Computed values

Task: estimate the vdW-DF result for Sb$_{\mathrm{Mo}}$ in hexagonal MoVS$_{4}$ [P$\bar{6}$m2] (1 in 4) (remark: doubtful: it includes the strain energy of another functional's geometry).
Answer: energy of substitution 5.53 eV

Task: estimate the PBE+D3(BJ) result for WReSe4 [P-1].
Answer: average volume per atom 20.5 Å³ per atom

Task: estimate the r²SCAN result for a (11$\bar{2}$0)-oriented surface of trigonal PbCdSSe [P3m1] (6.1 Å film).
Answer: conduction band minimum below the vacuum level 3.64 eV

Task: estimate the PBE result for neutral Vac$_{\mathrm{W}}$ (site 2 of 2) in orthorhombic ordered W$_{0.75}$Mo$_{0.25}$Si$_{2}$ [Cmmm] (36-atom cell, from the pure elements).
Answer: energy of formation 3.04 eV

Q: What does rSCAN give for neutral S$_{\mathrm{Te}}$ in a sheet of Y$_{2}$Te$_{2}$S (35-atom cell)?
A: The ionization potential is 6.15 eV.

Task: estimate the HSE06 result for neutral Si$_{\mathrm{Ge}}$ (site 8 of 8) in trigonal Ge$_{2}$Si [P3m1] (36-atom cell).
Answer: calculated largest gap near E$_{F}$ 1.067 eV and calculated E$_{gap}$ (HOMO-LUMO) 1.067 eV

Task: estimate the PBE+D3(BJ) result for a sheet of HfPtS4 [P2/m] (2 layers).
Answer: average nearest-neighbour interatomic distance 2.426 Å, thickness excluding van der Waals radii 8.635 Å and mean interlayer distance 5.565 Å

Task: estimate the PBE+D3(BJ) result for monoclinic SbBr$_{3}$ (antimony tribromide) [C2/m].
Answer: lattice parameter along the a axis 6.980 Å, unit-cell parameter b 12.10 Å and unit-cell edge length c 6.810 Å

Q: What does PBE give for a (110)-oriented surface of orthorhombic TiVSi$_{4}$ [F222] (8.1 Å film)?
A: The average nearest-neighbour interatomic distance is 2.471 Å, the height difference between the highest and lowest nuclei in the film is 7.105 Å and the minimum interatomic distance is 2.418 Å.

Task: estimate the PBE result for monoclinic ordered Ta$_{1.5}$Nb$_{0.5}$O$_{5}$ [Pm].
Answer: average distance between Ta and its 5 nearest neighbours 1.939 Å and average distance between Nb and its 5 nearest neighbours 1.937 Å

Q: What does PBE give for a neutral Li interstitial in SnC [P63mc] (48-atom cell)?
A: The calculated largest gap near E$_{F}$ is 0.770 eV and the calculated E$_{gap}$ (HOMO-LUMO) is 0.000 eV.

Task: estimate the PBEsol+D3(BJ) result for monoclinic Mg$_{2}$Cd$_{2}$CaZnO$_{6}$ [Cm] (remark: doubtful).
Answer: hole effective mass (harmonic mean over directions) 2.493 m_e